First-principles data

Task: estimate the MPB, on r2SCAN with the gap of HSE06 result for CdCu2SiTeS3 [Cm].
Answer: least pitch of two waveguides at 1310 nm 1206 nm

Task: estimate the MPB, on r2SCAN with the gap of HSE06 result for AlHg2CuS4 [I-4].
Answer: least pitch of two waveguides at 1310 nm 1172 nm